cubic NiNa2Cl6 (Fm-3m, #225) was studied in r²SCAN+rVV10, where its calculated band gap equals 0.44 eV.
SrCa2MoO6 (P-1) was studied in HSE, where its calculated band gap equals 3.92 eV.
Within HSE, tetragonal ZnMn2As2 (P4_2/nmc, #137) is found to have a calculated band gap of 1.28 eV.
Within r²SCAN, triclinic Sc4S6O23 (P1, #1) is found to have a calculated band gap of 4.07 eV.
Within HSE, tetragonal AlGaAg2Te4 (I-4, #82) is found to have a calculated band gap of 1.59 eV.
Within r²SCAN, hexagonal Ca5Pd9B2Bi2 (P-6m2, #187) is found to have a calculated band gap of 0.00 eV.
Within r²SCAN+U+rVV10, WCl5 (C2/c) is found to have a calculated band gap of 0.90 eV.
Within r²SCAN+rVV10, monoclinic Ga2BaAs2 (P2_1/c, #14) is found to have a calculated band gap of 1.48 eV.
Within HSE, tetragonal BiPO4 (bismuth phosphate) (I4_1/amd, #141) is found to have a calculated band gap of 5.93 eV. In the lab, BiPO4 (phase not stated) shows a band gap of 3.7 eV.
trigonal NbMgS2Cl (P3m1, #156) was studied in r²SCAN+rVV10, where its calculated band gap equals 0.97 eV.
Within r²SCAN+rVV10, rhombohedral VMnLa2O6 (R-3, #148) is found to have a calculated band gap of 0.00 eV.
RbCoCrF6 (F-43m) was studied in r²SCAN, where its calculated band gap equals 1.78 eV.
rock-salt cobalt(II) oxide (Fm-3m, #225) was studied in HSE, where its calculated band gap equals 3.60 eV.
Within HSE, tetragonal NaK2Sb (P4_2/mmc, #131) is found to have a calculated band gap of 1.22 eV.
Within HSE, monoclinic KTcO5P (C2/c, #15) is found to have a calculated band gap of 2.42 eV.
LiBeN (Pnma) was studied in HSE, where its calculated band gap equals 2.88 eV.
Within r²SCAN, tetragonal BaKTe4 (I422, #97) is found to have a calculated band gap of 0.00 eV.
ZnAl2O4 spinel (Fd-3m) was studied in GGA-PBE, where its calculated band gap equals 3.86 eV.
Tl2ReI6 (Fm-3m) was studied in r²SCAN+rVV10, where its calculated band gap equals 1.09 eV.
wurtzite magnesium telluride was studied in HSE06 with spin-orbit coupling, where its calculated band gap equals 3.12 eV. Experimentally, MgTe (P63mc) has a band gap of 3.49 eV (β, wurtzite, direct).
Within an optimally tuned hybrid with spin-orbit coupling, rhombohedral Bi2Ba5O9Cl2 (R32, #155) is found to have a calculated band gap of 2.59 eV.
MoSi2-type CuHf2 was studied in GGA-PBE, where its calculated band gap equals 0.00 eV.
Within r²SCAN, rhombohedral Ti7N3 (R-3m, #166) is found to have a calculated band gap of 0.00 eV.
Within HSE, monoclinic SnAuAs (C2, #5) is found to have a calculated band gap of 0.26 eV.
Within HSE, cubic AgYTe2 (Fd-3m, #227) is found to have a calculated band gap of 1.67 eV.
Within r²SCAN+rVV10, ammonium chloride phase III is found to have a calculated band gap of 5.78 eV.
Within HSE, NaCaScF6 (P-6) is found to have a calculated band gap of 8.78 eV.
monoclinic AuPtSe3 (P2/m, #10) was studied in HSE, where its calculated band gap equals 0.89 eV.
Cs2AgInCl6 double perovskite (Fm-3m) was studied in HSE, where its calculated band gap equals 2.43 eV.
tetragonal K2Se (potassium selenide) (P4_2/mnm, #136) was studied in HSE, where its calculated band gap equals 2.30 eV.
monoclinic YRbCl4 (P2/c, #13) was studied in r²SCAN0, where its calculated band gap equals 7.56 eV.
cubic TlB2F7 (Pa-3, #205) was studied in an optimally tuned hybrid with spin-orbit coupling, where its calculated band gap equals 9.96 eV.